| crystal | case | theory | remark | result |
|---|---|---|---|---|
| a-InGaZnO₄ (low density, 4.75 g/cc) | O atom (bonded to 1 In and 3 Zn at 1.98 to 2.14 Å), quenched structure 8, no defects | LAK on r2SCAN geometries | such values missed their lab check; a learned potential made the glass | quadrupole coupling C_Q of ¹⁷O 3.16 MHz |
| the reaction Ir(hfac)* → Ir* + hfac* on Ir(211) | hfac: hexafluoroacetylacetonate | RPBE//rev-vdW-DF2 | the barrier may be too low, as DFT didn't follow the whole path | activation barrier from the adsorbed reactant 0.69 eV |
| α-cristobalite SiO₂(101) with 4.9 single Si-OH groups per nm² | reaction O-HfCl3* + NH3 → O-HfCl2(NH2)* + HCl (co-reactant's ligand exchange; following O-H* + HfCl4 → O-HfCl3* + HCl; the grafted Hf is bonded to one O and one OH of the surface), surface supercell of 1.63 nm² | RPBE//r2SCAN+rVV10 | not checked against measurements | adsorption energy before reaction (negative if bound) -0.74 eV; reaction energy (from the separated reactants to the separated products) 0.78 eV; reaction energy (from the separated reactants to the separated products, at the best site found) 0.73 eV; reaction energy (from the separated reactants to the adsorbed products, before desorption) 0.74 eV; desorption energy of the gaseous product 0.03 eV |
| clean tungsten (110) surface | ordered monolayer of the thiol C10H5F17S (R-SH → RS* + ½ H2, R = 1H,1H,2H,2H-perfluorodecyl), 1-molecule cell, 2.83 molecules/nm² | BEEF-vdW on rev-vdW-DF2 geometries | this kind of calculation missed its lab check; such changes were mostly too negative | change in work function on coating -0.02 eV |
| adsorbed Al(CH₃CH(CH₂)CH₃)Cl on RuAl(100) with Al termination | - | rev-vdW-DF2 | - | net Bader charge on the adsorbate 0.23 e; work function change on adsorption (one adsorbate per 1.07 nm²) 0.13 eV; highest harmonic wavenumber of the adsorbate 2997 cm-1 |
| fully H-covered Si(111) surface (one terminal H per first-layer Si) | band of the antisymmetric deformation of CH3 bonded to N (the higher in wavenumber of 2 such; 3 modes per cell) at the reacting site after the step Si-H* + Hf(NEtMe)4 → Si-Hf(NEtMe)3* + HNEtMe, simulation cell of 1.2 nm² | r2SCAN+rVV10 | not checked against measurements; this method's intensities are noisy on Si and Ge, and weak ones by twofold or more; the product may have lower forms | infrared intensity (per cell, field normal to the surface) 15 km/mol |
| hydroxyl-covered α-Al₂O₃(0001) surface bearing 15.3 bridging OH groups nm⁻² | reaction O-AlMe2* + O → O-AlMe(CH2)* + OH (hydrogen abstraction by a radical; following O-H* + AlMe3 → O-AlMe2* + CH4; the grafted Al is bonded to one O and one OH of the surface), surface supercell of 1.37 nm² | HSE06-D3(BJ)//r2SCAN+rVV10 | not checked against measurements | adsorption energy before reaction (negative if bound) -0.06 eV; reaction energy (from the separated reactants to the separated products) -0.16 eV; reaction energy (from the separated reactants to the separated products, at the best site found) -0.20 eV; reaction energy (from the separated reactants to the adsorbed products, before desorption) -0.56 eV; desorption energy of the gaseous product 0.41 eV |
| reaction Co(EtCp)2(g) + 5 H2(g) → Co(s) + 7 C2H4(g) | - | optB88-vdW//rev-vdW-DF2 | this method missed its lab check, putting depositions too far uphill | electronic reaction energy 1.72 eV; reaction free energy with each gas at 1 bar (200 °C) 0.57 eV; reaction free energy with each gas at 1 bar (300 °C) 0.22 eV; reaction free energy with each gas at 1 bar (400 °C) -0.10 eV |
| an adlayer of atomic Cl on N/Ti-terminated TiN(100) | 1.07 nm² cell | optB88-vdW//rev-vdW-DF2 | not checked against measurements | mean formation energy per adsorbate (0.9 per nm², against Cl2(g)) -2.65 eV; mean formation energy per adsorbate (3.7 per nm², against Cl2(g)) -2.47 eV; mean formation energy per adsorbate (5.6 per nm², against Cl2(g)) -2.37 eV; mean formation energy per adsorbate (7.5 per nm², against Cl2(g)) -2.24 eV; mean formation energy per adsorbate (9.3 per nm², against Cl2(g)) -2.06 eV; mean formation energy per adsorbate (11.2 per nm², against Cl2(g)) -1.88 eV |
| nitrogen-on-oxygen substitutional defect in In₂O₃ (amorphous) | O site originally coordinated by four In atoms at 2.06, 2.13, 2.21 and 2.44 Å | HSE06 (relaxed in HSE06) | a learned potential made the glass; not checked against measurements, and a related check on crystals missed; one site in one model | effective correlation energy U -0.65 eV |
| amorphous Ga2O3 | O atom (bonded to 3 Ga; 2.86 Å from the defect) at an O vacancy (charge 0; the missing O was bonded to 3 Ga; nearest metals Ga at 1.5 Å, Ga at 1.7 Å, Ga at 2.2 Å, Ga at 3.3 Å and Ga at 3.5 Å) | HSE06 on r2SCAN geometries | such values missed their lab check; a learned potential made the glass | quadrupole coupling C_Q of ¹⁷O 5.35 MHz |
| MeSO3H adsorbed on hydroxylated anatase TiO2(001), with 4.7 terminal OH per nm² | intact molecule, surface coverage 0.78 nm^-2 | r2SCAN+rVV10 | not checked against measurements; the real surface's reconstruction is left out; at best metastable, as a reacted form is lower in r2SCAN+rVV10 | adsorption energy (negative if bound) -1.03 eV |